Simulation summary

Compound	Symmetry	Theory	Remark	Heat of formation [eV per atom]
Ba2TaO4	I4/mmm	r²SCAN+D3(BJ)	-	-3.1
KBiSTe	R3m	PBEsol	-	-0.7
HfTiSi	I4/mmm	WC	doubtful: it includes the strain energy of another functional's geometry	-0.8
CdSnN2	R-3m	RPA@r²SCAN	-	0.2